We ran DFT (PBEsol) on VNi (P4/nmm) and found that its D(E) averaged from about 0.2 eV below to about 0.2 eV above E_F is 0.856 states/eV per atom and its average Fermi velocity is 2.690 10⁵ m/s.